Calculated properties

1. sodium gallium hafnium telluride NaGaHfTe4 [Cm, no. 8]: hybrid DFT (HSE06) calculated electronic band gap 0.32 eV
2. LaSH [P-6m2], at 12 GPa: TASK calculated electronic band gap 3.00 eV
3. HfNi4S4 [I-42m], +1% biaxial strain in the (110) plane: hybrid DFT (HSE06) calculated electronic band gap 0.00 eV
4. 4H-ZnSe [P63mc], started as P63mc (form 2): RS-DDH calculated electronic band gap 2.53 eV [experiment: ZnSe (zincblende, F-43m): band gap 2.67 eV]
5. strontium platinum iodide SrPtI6 [R-3m, no. 166]: DD-RSH-CAM calculated electronic band gap 0.94 eV
6. titanium platinum nickel germanide TiPtNi2Ge2 [P4mm, no. 99]: MN15-L calculated electronic band gap 0.00 eV
7. Al3In2P2Sb3 [Cm]: B1WC calculated electronic band gap 1.50 eV
8. Zr5In2Pb intermetallic [I4/mmm, no. 139]: TM calculated electronic band gap 0.00 eV
9. Y2NiPdAs2 [Pmc21], +0.8% uniaxial strain along [010]: TASK calculated electronic band gap 0.00 eV
10. ZrB12 [Fm-3m]: HISS calculated electronic band gap 0.00 eV [experiment: band gap 0 eV (a metal, no gap)]
11. PdAu4Ag3 intermetallic [I4/mmm, no. 139], ε_biax = +2.4% in the (001) plane, all other strains zero: DFT (PBEsol) calculated electronic band gap 0.00 eV
12. V3MoAl2C2 [P3m1]: DFT (r2SCAN) calculated electronic band gap 0.00 eV
13. CaLaAg2Pb2 intermetallic [P-3m1, no. 164], lattice fixed to that of CaLaCu2Pb2: HISS calculated electronic band gap 0.00 eV
14. MnFeNi4Ga2 intermetallic [P4/mmm, no. 123], +3% strain applied along the [001] axis: MGGAC calculated electronic band gap 0.00 eV
15. Y4BSeS2 [P2/m, no. 10]: hybrid DFT (HSE06) calculated electronic band gap 0.00 eV
16. barium tin sulfide BaSn3S4 [Cmmm, no. 65], lattice fixed to that of BaPb3S4: hybrid DFT (HSE06) calculated electronic band gap 0.59 eV